r2SCAN on r2SCAN+rVV10 geometries gives a surface Al atom (bonded to 6 Ni and 4 Al, and to Mo of the adsorbate; 0.1 Å above the adsorbate-free surface's top heavy atom; one of 2 alike) beside reacted Mo(CO)6 (split into C5MoO5 (on Al and Ni) and CO (on Ni)) on clean (110)-oriented NiAl surface (θ = 1.08 nm⁻²) (remark: other products may be lower) a Bader charge of Al (ground state) of 1.53 e, a Bader charge of Al (with the core hole, counting its charge) of -0.04 e and a range of the initial-state Al 2p3/2 shifts over the like atoms (highest less lowest) of 0.13 eV.
r2SCAN gives La_Al–V_O in alpha-Al2O3 (space group #167) (net charge 0 e) (remark: the vacancy's electrons may be shared out unevenly) a Bader charge of Al (one atom 2.3 Å from the defect's centre) of 1.54 e, a Bader charge of Al (one atom 2.4 Å from the defect's centre) of 2.44 e, a Bader charge of O (one atom 2.4 Å from the defect's centre) of -1.62 e, a Bader charge of Al (one atom 2.5 Å from the defect's centre) of 2.37 e, a Bader charge of O (one atom 2.5 Å from the defect's centre) of -1.62 e and a Bader charge of O (mean over 2 atoms 2.6 Å from the defect's centre, the lower in value of 2 sorts there) of -1.67 e.
r2SCAN on r2SCAN+rVV10 geometries predicts that an Al atom (bonded to 3 N, and to O of the surface) of intact adsorbed Al(NMe2)3 on α-cristobalite SiO2(101) with 4.9 single silanols per nm² (coverage 0.61 per nm²) (remark: at best metastable, as a reacted form is lower) has a Bader charge of Al (ground state) of 2.42 e, a Bader charge of Al (with the core hole, counting its charge) of 2.76 e and an adsorbate's gain of Bader electrons with the core hole (which overstates the charge transfer) of 0.15.
r2SCAN gives an extra Al atom in densified amorphous SiO2 (charge +3, mean over cells' lowest sites) (remark: the glass is a bond-switching model) a Bader charge of Al of 2.60 e and a net spin moment of 0 μB.
r2SCAN on r2SCAN+rVV10 geometries predicts that a surface Al atom (bonded to 3 N, and to S of the adsorbate; 0.1 Å below the adsorbate-free surface's top heavy atom) beside intact adsorbed EtSH on clean (10-10)-oriented AlN surface (θ = 1.08 nm⁻²) (remark: at best metastable, as a reacted form is lower) has a Bader charge of Al (ground state) of 2.37 e and a Bader charge of Al (with the core hole, counting its charge) of 2.57 e.
r2SCAN predicts that Al on Ta's site in TaN (space group P-6m2) has a Bader charge of Al of 2.35 e, a magnetic moment of Al of 0.0 μB, a relaxation volume of -2.0 Å³, a shortest Al-N distance of 2.23 Å and a shortest Al-Ta distance of 2.87 Å.
r2SCAN predicts that a vacancy of As in zinc-blende AlAs (space group F-43m) (charge +3) has a Bader charge of Al (mean over 4 atoms 3.1 Å from the defect's centre) of 1.89 e and a Bader charge of As (mean over 12 atoms 4.1 Å from the defect's centre) of -1.99 e.
r2SCAN predicts that interstitially incorporated Al in amorphous TiN (relaxed from the largest voids, site-averaged) (remark: a learned potential made the glass) has a Bader charge of Al (at rest) of 1.83 e, a Bader volume of Al (at rest) of 7.2 Å³, a magnetic moment of Al (at rest) of 0.0 μB and a distance from Al to its nearest atom (at rest) of 1.89 Å.
r2SCAN gives an added Al atom (bonded to 6 O at 1.82 to 2.08 Å; 2.0 Å into the monoclinic ZrO2(010) from the electrode's outer plane) at Al on N's site (2.0 Å into the monoclinic ZrO2(010) from the electrode's outer plane) in a stack of TiN(001)/m-ZrO2(010)/TiN(001) stack with 5.5 extra O atoms per nm² (remark: one small model of the interface; includes a wider rearrangement of the stack; atoms move off their sites) a Bader charge of Al (ground state) of 2.59 e and a gain of electrons on the atom with a core hole (in the bands within about 1 eV of the Fermi level) of 0.01.
r2SCAN on r2SCAN+rVV10 geometries gives an Al atom (bonded to 3 N of the surface) of reacted AlMe3 (split into Al (on N) and 3 × CH3 (on Si)) on bare (0001) β-Si3N4 (θ = 0.67 nm⁻²) (remark: the surface is metastable, as it has a lower form; other products may be lower) a Bader charge of Al (ground state) of 2.36 e, a Bader charge of Al (with the core hole, counting its charge) of 2.50 e and an adsorbate's gain of Bader electrons with the core hole (which overstates the charge transfer) of 0.74.
r2SCAN predicts that an extra Al atom in amorphous Ta50C25N25 (relaxed from the largest voids, mean over sites) (remark: a learned potential made the glass) has a Bader charge of Al (at the easiest hop's saddle) of 1.84 e, a Bader volume of Al (at the easiest hop's saddle) of 7.0 Å³, a magnetic moment of Al (at the easiest hop's saddle) of 0.0 μB and a distance from Al to its nearest atom (at the easiest hop's saddle) of 1.87 Å.
r2SCAN on r2SCAN+rVV10 geometries gives a surface Al atom (bonded to 6 Ru and 4 Al, and to Pt of the adsorbate; 0.2 Å below the adsorbate-free surface's top heavy atom; one of 2 alike) beside intact adsorbed Pt(MeCp)Me3 on clean (110)-oriented RuAl surface (θ = 1.00 nm⁻²) (remark: partly dissociated, with a bond stretched by over 18%; at best metastable, as a reacted form is lower) a Bader charge of Al (ground state) of 1.97 e, a Bader charge of Al (with the core hole, counting its charge) of 0.70 e and a range of the initial-state Al 2p3/2 shifts over the like atoms (highest less lowest) of 0.24 eV.
r2SCAN predicts that interstitially incorporated Al in amorphous MgAl2O4 (charge state q = +3, lowest-energy site per supercell, averaged over supercells) (remark: a learned potential made the glass) has a Bader charge of Al of 2.58 e and a net spin moment of 0 μB.
r2SCAN (VASP) predicts that Al on Ga's site at the coherent twin boundary on (111) in GaP (space group #216) (rotation-type twin, total supercell charge 0) has a Bader charge of Al (on the site nearest the fault plane) of 2.1 e, a shortest Al-P distance (on the site nearest the fault plane) of 2.365 Å, a displacement of Al off its site (on the site nearest the fault plane) of 0.01 Å, a Bader charge of Al (far from the fault) of 2.1 e, a shortest Al-P distance (far from the fault) of 2.363 Å and a displacement of Al off its site (far from the fault) of 0.00 Å.
r2SCAN (VASP) gives Al on Si's site at the single Shockley stacking fault (3,1) on (0001) in SiC (space group #186) (4H polytype, Zhdanov notation read towards the Si face, charge state -1) a Bader charge of Al (on the site nearest the fault plane) of 2.3 e, a shortest Al-C distance (on the site nearest the fault plane) of 1.969 Å, a displacement of Al off its site (on the site nearest the fault plane) of 0.00 Å, a Bader charge of Al (far from the fault) of 2.3 e, a shortest Al-C distance (far from the fault) of 1.971 Å and a displacement of Al off its site (far from the fault) of 0.00 Å.
r2SCAN predicts that an extra Al atom in porous organosilicate glass (SiCOH) with two methyl groups to three Si (charge state q = 0, lowest-energy site per supercell, averaged over supercells) (remark: the glass is a bond-switching model) has a Bader charge of Al of 2.05 e and a net spin moment of 1 μB.
r2SCAN gives Al migration by the interstitial mechanism in ZrN (space group Fm-3m) a Bader charge of Al (at the transition state) of 1.80 e, a magnetic moment of Al (at the transition state) of 0.0 μB, a relaxation volume (at the transition state) of 21.1 Å³, a shortest Al-N distance (at the transition state) of 1.82 Å and a shortest Al-Zr distance (at the transition state) of 2.27 Å.
r2SCAN predicts that Al interstitial migration in Ti2CN (space group #141) (ordered alloy) has a Bader charge of Al (at the transition state) of 2.31 e, a magnetic moment of Al (at the transition state) of 0.0 μB, a relaxation volume (at the transition state) of 20.6 Å³, a shortest Al-N distance (at the transition state) of 1.75 Å, a shortest Al-C distance (at the transition state) of 1.84 Å and a shortest Al-Ti distance (at the transition state) of 2.13 Å.
r2SCAN predicts that an added Al atom (bonded to 2 N at 1.98 to 2.29 Å, 2 Ti at 2.98 to 3.10 Å and 2 Zr at 2.99 to 3.12 Å; in the electrode's outer plane that the polarization points towards) at Al on Ti's site (in the electrode's outer plane that the polarization points towards) in a stack of Hf0.5Zr0.5O2 (orthorhombic) between TiN(111) contacts (remark: one small model of the interface; includes a wider rearrangement of the stack; atoms move off their sites; the stack's own moments are left out) has a Bader charge of Al (ground state) of 0.29 e.
r2SCAN predicts that interstitially incorporated Al in amorphous Zr2Al2O7 (charge state q = +3, lowest-energy site per supercell, averaged over supercells) (remark: a learned potential made the glass) has a Bader charge of Al of 2.58 e and a net spin moment of 0 μB.
r2SCAN+rVV10 gives Al on free-standing pristine 1L h-BN under +6% biaxial strain (tensile) (at its adsorption site) a Bader charge of Al of 0.51 e, a Hirshfeld moment of Al of 0.45 μB, a net spin moment of 1 μB, a shortest Al-N distance of 2.27 Å and a shortest Al-B distance of 2.43 Å.
r2SCAN gives Al interstitial migration in NbN (space group #187) a Bader charge of Al (at the transition state) of 1.84 e, a magnetic moment of Al (at the transition state) of 0.0 μB, a relaxation volume (at the transition state) of 22.1 Å³, a shortest Al-N distance (at the transition state) of 1.77 Å and a shortest Al-Nb distance (at the transition state) of 2.28 Å.
r2SCAN predicts that Al_Hf–V_O in ordered Hf0.5Zr0.5O2 (space group #7) (polar orthorhombic phase, Hf and Zr in alternate (001) planes, charge -1, on the O site with 2 Hf at 2.13 to 2.25 Å and 2 Zr at 2.13 to 2.26 Å, atom: Al with 6 O at 1.90 to 2.15 Å, part of the defect) (remark: the vacancy's electrons may be shared out unevenly) has a Bader charge of Al (ground state) of 2.52 e.
r2SCAN predicts that Al interstitial migration in WN (space group #221) (remark: a structure wasn't relaxed in its final electronic state) has a Bader charge of Al (in the lowest state) of 2.55 e, a magnetic moment of Al (in the lowest state) of 0.0 μB, a relaxation volume (in the lowest state) of 7.5 Å³ and a shortest Al-N distance (in the lowest state) of 1.96 Å.
r2SCAN predicts that an extra Al atom in amorphous SiO2 with one OH group per six Si (charge state q = +1, lowest-energy site per supercell, averaged over supercells) (remark: the glass is a bond-switching model) has a Bader charge of Al of 2.54 e and a net spin moment of 0 μB.
r2SCAN gives Al on Si's site next to interstitial H in Si2N2O (space group Cmc21) (charge 0, atom: Al with 1 O at 1.70 Å and 3 N at 1.80 to 1.96 Å, part of the defect) a Bader charge of Al (ground state) of 2.44 e.
r2SCAN on r2SCAN+rVV10 geometries predicts that an Al atom (bonded to H and 3 Cl) of intact adsorbed AlCl3 on silicon (100) surface in the 2×1 reconstruction with one hydrogen atom bonded to each dimer atom (θ = 0.85 nm⁻²) has a Bader charge of Al (ground state) of 2.36 e, a Bader charge of Al (with the core hole, counting its charge) of 2.45 e and an adsorbate's gain of Bader electrons with the core hole (which overstates the charge transfer) of 0.21.
r2SCAN gives an interstitial Al solute atom in hydrogen-containing amorphous silicon nitride (SiN:H, 20% H) (defect charge +1, ensemble average over cells) (remark: the glass is a bond-switching model) a Bader charge of Al (at the transition state of migration) of 1.21 e, a net spin moment (at the transition state of migration) of 0 μB, a distance from Al to its nearest atom (at the transition state of migration) of 1.96 Å and a strain energy of the glass (at the transition state of migration) of 1.85 eV.
r2SCAN predicts that Al on Zn's site at the coherent twin boundary on (111) in ZnSe (space group #216) (rotation-type twin, total supercell charge +1) has a Bader charge of Al (on the site nearest the fault plane) of 2.24 e, a distance from Al to its nearest atom (on the site nearest the fault plane) of 2.417 Å, a Bader charge of Al (far from the fault) of 2.24 e and a distance from Al to its nearest atom (far from the fault) of 2.415 Å.
r2SCAN on r2SCAN+rVV10 geometries gives an Al atom (in CH3Al; bonded to C, and to 3 Co of the surface) of reacted AlMe2Cl (split into CH3Al (on Co), CH3 (on Co) and Cl (on Co)) on bare Co(0001) (coverage 1.19 per nm²) (remark: other products may be lower) a Bader charge of Al (ground state) of 1.75 e, a Bader charge of Al (with the core hole, counting its charge) of 0.68 e and an adsorbate's gain of Bader electrons with the core hole (which overstates the charge transfer) of 1.90.
r2SCAN gives interstitially incorporated Al in amorphous AlN (charge state q = 0, lowest-energy site per supercell, averaged over supercells) (remark: a learned potential made the glass; charge or spin leaves the guest in some cells) a Bader charge of Al of 1.83 e and a net spin moment of 1 μB.
r2SCAN predicts that an extra Al atom in amorphous SiOCN with 11% H (charge +1, mean over cells) (remark: the glass is a bond-switching model) has a Bader charge of Al (at the start of migration) of 2.38 e, a net spin moment (at the start of migration) of 0 μB, a distance from Al to its nearest atom (at the start of migration) of 1.66 Å and a strain energy of the glass (at the start of migration) of 5.34 eV.